Ni₅Ti (space group F4̄3m, No. 216) | DFT-LDA | volumetric mass density: 8.627 g cm⁻³ | average nearest-neighbor distance: 2.388 angstrom | cell length a: 6.405 angstrom | average Ti-site bond length (16 nearest neighbors): 2.686 angstrom
2H-CSi, +1.5% isotropic strain within the (0001) plane | r²SCAN | calculated minimum direct energy gap: 4.262 eV; vs lab value: unstrained CSi (3C, F-43m): smallest direct gap = 6.0 eV (298 K)